Compound  System  Theory  Remark  Result
amorphous indium gallium zinc oxide with an atomic ratio of In:Ga:Zn = 1:3:2  Ga atom (bonded to 4 O; 3.27 Å from the defect) at an O vacancy holding one H (charge +1; as H on metal; the missing O was bonded to 2 Ga and 1 Zn; nearest metals Ga at 2.0 Å, Ga at 2.0 Å, Zn at 2.9 Å, Ga at 3.2 Å and Ga at 3.3 Å)  HSE06 on r2SCAN geometries  such values missed their lab check; a learned potential made the glass; the sign means little, as η is near 1  ⁷¹Ga quadrupolar coupling constant C_Q -7.6 MHz
amorphous In-Ga-Zn oxide (In:Ga:Zn = 2:2:1)  Ga atom (bonded to 4 O; 3.08 Å from the defect) at interstitial H (charge -1; as H on metal; nearest metals Zn at 1.7 Å, Ga at 1.7 Å, Ga at 3.1 Å, Ga at 3.4 Å and Zn at 3.5 Å)  r²SCAN  such values missed their lab check; a learned potential made the glass; usually not the lowest form at this charge  ⁷¹Ga quadrupolar coupling constant C_Q 13.1 MHz; EFG asymmetry parameter η 0.33
non-crystalline InGaZnO4  Ga atom (bonded to 4 O; to 5 O without the defect; 3.01 Å from the defect) at an O vacancy holding one H (charge +1; as H on metal; the missing O was bonded to 1 Ga and 3 Zn; nearest metals Zn at 1.8 Å, Zn at 1.9 Å, Zn at 2.6 Å, Ga at 3.0 Å and In at 3.4 Å)  HSE06 on r2SCAN geometries  such values missed their lab check; a learned potential made the glass  ⁷¹Ga quadrupolar coupling constant C_Q -23.9 MHz
amorphous indium gallium zinc oxide with an atomic ratio of In:Ga:Zn = 2:1:2  Ga atom (neighbours O at 1.85, 1.87, 1.94, 1.98 and 1.98 Å; nearest metal Ga at 2.81 Å; 2.54 Å from the defect) at interstitial H (charge +1; as a hydroxyl; nearest metals Ga at 2.3 Å, Ga at 2.5 Å, Zn at 2.7 Å, Ga at 3.3 Å and In at 3.3 Å)  HSE06 on r2SCAN geometries  such values missed their lab check; a learned potential made the glass; includes a lasting rearrangement of the glass  ⁷¹Ga quadrupolar coupling constant C_Q -9.7 MHz; EFG asymmetry parameter η 0.73
amorphous Ga-Zn oxide (Ga:Zn = 5:1)  Ga atom (bonded to 4 O; to 5 O without the defect; 2.32 Å from the defect) at an O vacancy holding two H (charge +2; as one H on metal and a hydroxyl; the missing O was bonded to 2 Ga and 2 Zn; nearest metals Ga at 1.8 Å, Zn at 2.2 Å, Ga at 2.3 Å, Zn at 2.5 Å and Ga at 3.2 Å)  LAK on r2SCAN geometries  such values missed their lab check; a learned potential made the glass  ⁷¹Ga quadrupolar coupling constant C_Q 26.5 MHz
amorphous indium gallium zinc oxide with an atomic ratio of In:Ga:Zn = 1:1:2  Ga atom (neighbours O at 1.85, 1.86 and 1.88 Å; H at 1.70 Å; nearest metal Ga at 3.14 Å; 1.7 Å from the defect) at an O vacancy holding one H (charge +1; as H on metal; the missing O was bonded to 2 Ga and 1 Zn; nearest metals Ga at 1.8 Å, Ga at 2.1 Å, Ga at 3.2 Å, Zn at 3.4 Å and Zn at 3.4 Å)  LAK on r2SCAN geometries  such values missed their lab check; a learned potential made the glass; includes a lasting rearrangement of the glass  ⁷¹Ga quadrupolar coupling constant C_Q 16.3 MHz; EFG asymmetry parameter η 0.65
non-crystalline Ga2O3  Ga atom (bonded to 4 O; 3.93 Å from the defect) at an O vacancy holding one H (charge -1; as H on metal; the missing O was bonded to 4 Ga; nearest metals Ga at 1.9 Å, Ga at 2.1 Å, Ga at 2.2 Å, Ga at 2.3 Å and Ga at 3.2 Å)  HSE06 on r2SCAN geometries  such values missed their lab check; a learned potential made the glass; metals trap two of the electrons, and in HSE06 such forms are almost never as stable as charge +1  ⁷¹Ga quadrupolar coupling constant C_Q 12.8 MHz
amorphous indium gallium zinc oxide with an atomic ratio of In:Ga:Zn = 1:4:1  Ga atom (bonded to 4 O; 3.34 Å from the defect) at an O vacancy holding one H (charge +1; as H on metal; the missing O was bonded to 1 In and 2 Ga; nearest metals Ga at 1.9 Å, In at 2.5 Å, Ga at 2.9 Å, Ga at 2.9 Å and Ga at 3.3 Å)  HSE06 on r2SCAN geometries  such values missed their lab check; a learned potential made the glass  ⁷¹Ga quadrupolar coupling constant C_Q 16.4 MHz